gallium zinc oxide (amorphous, 1 Ga per 2 Zn), Zn atom (with a share of the trapped electrons; neighbours O at 1.94, 2.00 and 2.09 Å; nearest metal Ga at 2.40 Å; 4.02 Å from the defect) at interstitial H (charge -1; as a hydroxyl; nearest metals Zn at 2.2 Å, Zn at 2.4 Å, Zn at 2.5 Å, Zn at 2.6 Å and Zn at 2.7 Å) | LAK ΔSCF on r2SCAN geometries (remark: not checked against measurements; a learned potential made the glass; metals trap two of the electrons, and in HSE06 such forms are almost never as stable as charge +1; includes a lasting rearrangement of the glass; without the cell's charged background, about 0.2 eV higher per unit of positive charge) | core-level Zn 2p binding-energy shift (relative to its element's mean in the defect-free film): -0.49 eV
oxidation of the Ge–Sn linkage in the GeSn model compound GeH₂(OH)–SnH₃ with AcOOH in H2O, oxidation in a single elementary step, 1 molar etchant, 3 more waters included explicitly | ωB97M-V/SMD//B3LYP-D4 (remark: this method missed its lab check) | Gibbs energy of the transition state relative to the separated reactants (Ge-O forms, Sn-O forms, Ge-Sn breaks, O-O breaks and H transfer, 25 °C): 114.2 kJ/mol